Computed values

## platinum tungsten oxide (PtWO₄) (P4₂/m, #84)
r2SCAN+U results
formation energy: -1.46 eV/atom

## KNb3O8 (P21/m)
HSE results
formation energy: -2.69 eV/atom

## rhodium zinc telluride (Rh₂ZnTe) (I4/mmm, #139)
r²SCAN results
formation energy: -0.14 eV/atom

## In7BAs8S32 (P-4)
r2SCAN+rVV10 results
formation energy: -0.29 eV/atom